Simulation summary

## Sc₅S₇ (C2/m), Caᵢ
r2SCAN results
insertion voltage for a single Ca atom: -0.48 V
lattice volume expansion due to a single calcium interstitial: 25.3 Å3
change in total magnetic moment of the cell on adding one Ca atom: 1.67 Bohr magnetons

## Sr₃Ni₄Cu₂P₆(012) surface (Immm), non-spin-polarized
r2SCAN results
surface formation energy: 0.84 J/m2